{"formula": "La₂In₃Ge₃", "sg": "Cm", "case": "spin polarization neglected", "xc": "DFT (r2SCAN)", "V/N [Å^3/atom]": 25.8}